formula; space group; theory; cell volume per atom [A^3/atom]
trigonal Mo₂Ge (molybdenum germanide); No. 162; TM; 18.2
monoclinic Mg-Zr-Nb-Pb compound Mg₆Zr₂NbPb₃; No. 12; r²SCAN; 21.4
hexagonal ZrTaAlC (zirconium tantalum aluminum carbide); No. 186; revTPSS; 15.5
rhombohedral Au₄SrAs₂ (gold strontium arsenide); No. 166; GGA-PBEsol; 20.2